Simulation summary

FrY5S8 (space group C2/m, monoclinic)
functional: r²SCAN+rVV10
mean Bader basin volume (Fr): 42.6 Å³
mean Bader basin volume (Y): 14.6 Å³
mean Bader basin volume (S): 33.0 Å³

TbNi3Ga2 (space group P6/mmm, hexagonal)
functional: DFT-r2SCAN
mean Bader basin volume (Tb): 16.6 Å³
mean Bader basin volume (Ni): 14.0 Å³
mean Bader basin volume (Ga): 14.6 Å³

Cs2Pa3IrO12 (space group C2/m)
functional: DFT-r2SCAN
mean Bader basin volume (Cs): 41.9 Å³
mean Bader basin volume (Pa): 16.0 Å³
mean Bader basin volume (Ir): 10.0 Å³
mean Bader basin volume (O): 17.0 Å³

Rb2Pt3PuS6 (space group Fmmm, orthorhombic)
functional: r²SCAN+rVV10
mean Bader basin volume (Rb): 26.9 Å³
mean Bader basin volume (Pt): 21.2 Å³
mean Bader basin volume (Pu): 18.0 Å³
mean Bader basin volume (S): 25.9 Å³